Computed values

crystal, case, functional, shortest bond from adsorbate N to surface Cu [Å], largest change in C-N bond length on adsorption [Å], largest change in C-H bond length on adsorption [Å]
HNEt2 adsorbed on bare Cu(111), "non-dissociative adsorption, θ = 1.14 nm⁻²", r2SCAN+rVV10, 2.13, 0.030, -0.013